DFT (PBE) gives TiVO4 in I-4m2 a density of states N(E) averaged over approximately E_F ± 0.2 eV of 0.509 states/eV per atom, a near-E_F spin polarization of 94.88 % and a largest local magnetic moment (spin contribution) of 0.934 μB. PET-MAD-S 1.6 (machine-learned potential) predicts that neutral Au on the Ag site (next to 12 Ag) in AuAg3 in P-6m2 (36-atom supercell, Ag-rich conditions) has an E_form of -0.05 eV. PBE+D3(BJ) gives a sheet of VSnS3Se in P21/m (layer number N = 1) a magnetic moment of 0.14 μB per atom. DFT (r2SCAN) predicts that a neutral N interstitial defect in Th3Al2 in P4/mbm (30-atom supercell, Th-rich conditions) has an E_form of -2.66 eV. HSE06@PBE predicts that the (11-20) surface of GaAlAsSb in P3m1 (6.2 Å slab) has an ionization potential (IP) of 5.36 eV. DFT (PBE) gives substitutional Au on the Tl site (next to 8 Sc and 4 V) in Sc3V3Tl2C2 in P-4m2 (with 25% gold) a cell parameter a of 4.310 Å, a lattice parameter c of 8.579 Å, a doped-site bond distance d_avg, averaged over the 12 nearest neighbours of 3.054 Å and a change in average atomic volume of -1.229 %. DFT (PBE) gives substitutional Se on the S site in a sheet of SnS2 (1 out of 24) a cell parameter a of 3.701 Å, a distance between the outermost atomic planes of 3.156 Å, a doped-site bond distance d_avg, averaged over the 3 nearest neighbours of 2.714 Å and a ΔA_atom/A_atom of 0.366 %. DFT (PBEsol) predicts that the (001) surface of Ag (6.2 Å slab) has a surface energy γ of 1.13 J m-2. In the lab, Ag (Fm-3m) shows a mean surface energy of 1.1 J/m² (solid-vapour, at the melting point). DFT (PBEsol) gives a neutral Si interstitial in Si2GeO6 in C2 (36-atom supercell, referenced to the pure elements) an E_form of 1.90 eV. DFT (LDA) gives substitutional Ce on the Mg site in β-MgPd3 (with 25% cerium) a density of states N(E) averaged over approximately E_F ± 0.4 eV of 0.724 states/eV per atom. DFT (PBEsol) predicts that the (11-20) surface of Si2CGe in P3m1 (5.1 Å slab) has a density of states N(E) averaged over approximately E_F ± 0.2 eV of 0.441 states/eV per atom. DFT (PBE) gives the (100) surface of D022 TaAl3 (7.7 Å slab) an avg. NN distance r_NN of 2.715 Å, a film thickness measured between the outermost atomic centers of 5.892 Å and a shortest interatomic distance of 2.680 Å. DFT (PBEsol) gives the (100) surface of orthorhombic MoGe2 (6.3 Å slab) a surface energy γ of 2.01 J m-2. DFT (LDA) gives the (100) surface of In2AlAs3 in I-4m2 (6.4 Å slab) an ionization potential (IP) of 5.21 eV. DFT (PBEsol) predicts that substitutional C on the N site (next to 2 Cr and 4 Hf) in Hf4CrN5 in I4/m (1 out of 15) has a ΔE_sub of 1.71 eV. LDA (VWN) gives a sheet of CdI2-type MgI2 in P-3m1 (layer number N = 1) a computed E_g^dir of 3.890 eV. DFT (PBE) predicts that the (110) surface of TiW2 in C2/m (7.8 Å slab) has a surface energy γ of 2.96 J m-2. PBE+D3 gives In3Sb3SeTe4S4 in Cm an E_form of -0.38 eV per atom. DFT (PBEsol) predicts that a neutral Cl monovacancy in LiAgCl2 in R-3m (supercell of 28 atoms) has an average nearest-neighbor outward relaxation at the defect site of -0.272 Å and a maximum change in position of a host atom of 0.780 Å. DFT (r2SCAN) gives a neutral F interstitial defect in lonsdaleite (C) (72-atom supercell, referenced to the pure elements) an E_form of 12.20 eV. HSE06@PBE gives the (100) surface of SnGeO4 in I-4m2 (3.9 Å slab) an ionization potential (IP) of 9.01 eV. PBE+D3 predicts that substitutional Si on the N site in NaNO3 in R32 (1 out of 9) has a net spin magnetic moment per cell of 0.962 μB and a largest local magnetic moment (spin contribution) of 0.193 μB. DFT (r2SCAN) predicts that SnSiO4 in Pc has an E_form of -2.24 eV per atom. DFT (PBEsol) gives the (11-20) surface of Cd2PI in P3m1 (6.5 Å slab) an E_vac − E_CBM of 3.87 eV. DFT (PBEsol) predicts that substitutional N on the O site (site 2 of 10) in Ta3VO10 in Pm (with 10% nitrogen) has a net spin magnetic moment per cell of 0.905 μB and a largest local magnetic moment (spin contribution) of 0.285 μB. rev-vdW-DF2 predicts that the (0001) surface of beta-Si3N4 in P63/m (7.3 Å slab) has an ionization potential (IP) of 5.95 eV. SevenNet-l3i5 (machine-learned potential) gives W2Mo5 in C2/m a G_VRH of 55.15 GPa, a Hill-averaged Young's modulus of 155.3 GPa, a Poisson's ratio (Hill) of 0.408, a polycrystalline longitudinal sound velocity of 5.322 km s⁻¹, a transverse wave speed c_T in a polycrystalline solid of 2.097 km s⁻¹ and a Debye temperature from elastic constants of 280.6 K. DFT (PBEsol) gives InGaBi2 in P3m1 (remark: without LO-TO splitting) a top zone-centre optical mode of 176 cm-1. DFT (LDA) predicts that a neutral In-on-Al antisite in InAlNSb in R3m (28-atom cell, from the pure elements) (remark: doubtful: it includes the strain energy of another functional's geometry) has an E_form of 1.25 eV. DFT (PBEsol) gives rhombohedral MoB2 an E_form of -0.49 eV per atom. Experimentally, MoB2 (hexagonal, P6/mmm) has a formation enthalpy of -96.2 kJ/mol (298 K). DFT (PBEsol) predicts that Sn substituting for Sb (site 3 of 4) in a sheet of Sb4S3SeTe2 (1 in 16) (remark: doubtful) has an ionization potential (IP) of 5.01 eV. DFT (PBEsol) predicts that a neutral Ga monovacancy (site 5 of 5) in Ga5As3Sb2 in Cm (30-atom supercell, referenced to the pure elements) (remark: doubtful) has an E_form of 1.59 eV.